- β-Si₃N₄(0001) bearing 6.0 NH₂ groups and 6.0 NH groups per nm², reaction N-Si(SiCl3)Cl2* + H → N-Si(SiCl3)Cl* + HCl (ligand's removal by a hydrogen atom; following N-H* + Si2Cl6 → N-Si(SiCl3)Cl2* + HCl; the grafted Si is bonded to one NH of the surface; SiCl3 = trichlorosilyl), cell cross-section 1.50 nm² parallel to the surface: RPBE//r2SCAN+rVV10 (remark: not checked against measurements) barrier height referenced to the adsorbed state 0.27 eV, saddle-point energy relative to the separated reactants 0.38 eV, reverse barrier height with respect to the products in their adsorbed state 0.70 eV, Ea,overall incl. desorption (largest energy increase from any state to a later one) 0.38 eV
- OH/H-terminated Si(100)-(2×1) (one of each per dimer, all OH on the same side of the dimer row), reaction O-H* + SiH2Cl2 → O-SiH2Cl* + HCl (first ligand exchange), calculated in a cell of 1.18 square nanometers: HSE06-D3(BJ)//r2SCAN+rVV10 (remark: r2SCAN+rVV10 missed its lab check on barriers) E_act (adsorbed reactants → TS) 0.48 eV, relative energy of the TS (separated reactants = 0) -0.08 eV, back-reaction barrier from the surface-bound products 0.62 eV, overall ΔE‡ including the desorption step (greatest rise from any state to any that follows it) 0.48 eV
- amorphous Al2O3 with 7.2 OH per nm², reaction O-H* + Ru(EtCp)(dmpd) → O-Ru(dmpd)* + EtCpH (Ru(EtCp)(dmpd) = (2,4-dimethylpentadienyl)(ethylcyclopentadienyl)ruthenium), 1.11 nm² cell: HSE06-D3(BJ)//r2SCAN+rVV10 (remark: r2SCAN+rVV10 missed its lab check on barriers; crowded by its periodic images; one patch of a glass that a learned potential made; the slab has a lower form) surface reaction barrier starting from the adsorbed state 2.01 eV, ETS − E(separated reactants) 0.64 eV
- amorphous SiO₂ with 4.1 OH/nm², reaction imidazole → N2C3H3* + H* (by N-H scission, opening one of the surface's Si-O bonds), cell footprint 1.45 nm²: ωB97M-V//r2SCAN+rVV10 (remark: r2SCAN+rVV10 missed its lab check on barriers; one patch of a glass that a learned potential made; the slab has a lower form) surface reaction barrier starting from the adsorbed state 2.30 eV, ETS − E(separated reactants) 1.04 eV
- amorphous HfO₂ with 6.7 OH/nm², reaction O-H* + SiMe3(NMe2) → O-SiMe3* + HNMe2 (SiMe3(NMe2) = (dimethylamino)trimethylsilane), cell footprint 1.19 nm²: HSE06-D3(BJ)//r2SCAN+rVV10 (remark: r2SCAN+rVV10 missed its lab check on barriers; one patch of a glass that a learned potential made) surface reaction barrier starting from the adsorbed state 0.84 eV, ETS − E(separated reactants) -0.43 eV
- Si₀.₅Ge₀.₅(001)-(2×1) at the Si in-plane lattice parameter (ε = −2.0%), otherwise clean, reaction H* + H* → H2(g) (recombinative desorption) at the two atoms of one dimer (Si-H and Ge-H), cell cross-section 2.36 nm² parallel to the surface: rev-vdW-DF2//r2SCAN+rVV10 (remark: r2SCAN+rVV10 missed its lab check on barriers; a higher saddle may lie on the way; one random arrangement of the alloy; other bonds change too; the reference surface relaxed to a lower form; the surface rearranged as it relaxed) Ea 1.86 eV, reverse barrier height with respect to the products in their adsorbed state 0.61 eV
- bare Ir(111), reaction NMe2* → NMe* + CH3* (ligand's decomposition on a metal; following HNMe2 → NMe2* + H), 1.02 nm² cell: rev-vdW-DF2//r2SCAN+rVV10 Ea 1.57 eV, reverse barrier 1.87 eV
- bare molybdenum(110), reaction toluidine → C7H8N* + H* (by N-H scission; toluidine = p-toluidine), cell footprint 1.12 nm²: r2SCAN+rVV10 (remark: this method missed its lab check on barriers) surface reaction barrier starting from the adsorbed state 0.89 eV, ETS − E(separated reactants) -2.66 eV
- clean Si₀.₇₅Ge₀.₂₅(001)-(2×1) at the in-plane lattice constant of Si (−1.0% strain), reaction GeH4(g) → GeH3* + H* (dissociative adsorption) at the two atoms of one dimer (bare Ge and bare Ge), cell cross-section 2.36 nm² parallel to the surface: r2SCAN+rVV10 (remark: this method missed its lab check on barriers; one random arrangement of the alloy) barrier height referenced to the adsorbed state 0.65 eV, saddle-point energy relative to the separated reactants 0.22 eV, reverse barrier 1.95 eV, overall kinetic barrier (largest cumulative energy climb between any state and a later one) 0.65 eV
- otherwise H-covered Ge(110), reaction SnCl4(g) → SnCl3* + Cl* (dissociative adsorption) at two bonded surface atoms (bare Ge and bare Ge), 1.36 nm² cell: r2SCAN+rVV10 (remark: this method missed its lab check on barriers; no saddle was found) barrier height with respect to the start of the path 0.00 eV
- AlN(0001), with three F for every four top Al atoms, etch step *AlF2 + HF(g) → *AlF2-F + H (on 1 N) (HF splitting its H-F bond), computational cell spanning 1.00 nm² in the surface plane: rev-vdW-DF2//r2SCAN+rVV10 (remark: not checked against measurements; the polar slab has an unscreened field) E_act (adsorbed reactants → TS) 1.23 eV, relative TS energy (separated reactants = 0) -0.19 eV
- bare tungsten(110), reaction triazole → C2H3N3* (with its ring open; triazole = 1,2,4-triazole), cell footprint 1.13 nm²: rev-vdW-DF2//r2SCAN+rVV10 (remark: r2SCAN+rVV10 missed its lab check on barriers) surface reaction barrier starting from the adsorbed state 0.22 eV, ETS − E(separated reactants) -1.96 eV